DFT results

Q: What does DD-PBE0 give for an O vacancy holding one H in amorphous In-Ga-Zn oxide (In:Ga:Zn = 3:1:1) (mean over sites, Fermi level at the conduction band minimum, against ½O2 and ½H2) (remark: a learned potential made the glass; not checked against measurements; some of its traps are shallow in r2SCAN, and may ionise in a larger cell)?
A: The formation energy (charge -1) is 4.43 eV.

Q: What does PBE0-D3(BJ) give for gaseous Zn(OEt)2?
A: The Zn-O distance (centre to ligand) is 1.757 Å, the intrinsic atomic orbital charge on the central Zn is 1.42 e and the Bader charge on the central Zn is 1.22 e.

Task: estimate the RPBE//rev-vdW-DF2 result for the bond-breaking step that turns adsorbed CH3CNCH3 into adsorbed CH3CNCH2 plus hydrogen adatom on Al/Rh-terminated RhAl(110) (remark: not checked against measurements).
Answer: reaction energy (each species adsorbed separately) 0.89 eV

Task: estimate the LAK with a full core hole on r²SCAN geometries result for an O atom (neighbours Ga at 1.85 Å (which has 4 O), In at 2.08 Å (5 O), In at 2.19 Å (4 O); 3.57 Å from the defect) at an O vacancy (charge 0; the missing O was bonded to 1 In, 1 Ga and 2 Zn; nearest metals Zn at 1.6 Å, In at 1.9 Å, Zn at 2.3 Å, Ga at 2.5 Å and Zn at 3.2 Å) in amorphous multicomponent oxide with In, Ga and Zn cations in a mole ratio of 1:1:2 (1 eV broadening, energies calibrated against the measured ZnO peak) (remark: not checked against measurements; a learned potential made the glass; it may ionize in a larger cell; includes a lasting rearrangement of the glass).
Answer: peak cross-section of the O K-edge absorption (1st of 3 peaks) 1.10 Mb, peak cross-section of the O K-edge absorption (2nd of 3 peaks) 0.82 Mb and peak cross-section of the O K-edge absorption (3rd of 3 peaks) 0.35 Mb